Compound; System; Functional; Remark; Result
wurtzite AlN with Sc on 41.7% of the cation sites, with the dopants filling adjacent basal planes in turn; stress-free, Al28Sc20N48 cell; LDA; the same calculation in r2SCAN+rVV10 missed its lab check; k_t² 13.9 %
hydrogen-terminated Ge(001)-2×1 surface; "reaction SiH2Cl2(g) + H* → SiH2Cl* + HCl(g) (exchange with a surface group; the two bonds swap partners) at a surface Ge atom, A = 2.56 nm² per surface cell"; transition-state theory on rev-vdW-DF2//r2SCAN+rVV10; not checked against measurements; "common logarithm of the barrier-crossing frequency per free site, in s⁻¹, from the gas at 1 Torr and 300 °C -9.2; common logarithm of the barrier-crossing frequency per free site, in s⁻¹, from the gas at 1 Torr and 400 °C -7.4; common logarithm of the barrier-crossing frequency per free site, in s⁻¹, from the gas at 1 Torr and 500 °C -6.1; base-10 logarithm of the rate constant (s⁻¹) at 300 °C, with the adsorbed state as the initial state 0.0; base-10 logarithm of the rate constant (s⁻¹) at 400 °C, with the adsorbed state as the initial state 1.9; base-10 logarithm of the rate constant (s⁻¹) at 500 °C, with the adsorbed state as the initial state 3.3"
the reaction COOH* → CO2* + H* on Si-terminated MnP-type RhSi(011) (axes b < a < c); -; optB88-vdW//rev-vdW-DF2; not checked against measurements; Δ_rE for separately adsorbed species -0.29 eV
Si(100)-2×1 surface with one NH2 and one H per dimer and all NH2 groups aligned on one side of the row; reaction N-H* + AlMe2(OiPr) → N-AlMe(OiPr)* + CH4 (first ligand exchange), in-plane supercell area of 1.18 nm²; r2SCAN+rVV10; its k-points omit Γ, so the gap may be too wide; E_LUMO − E_vac of the slab after reaction, with any gaseous byproduct removed -2.59 eV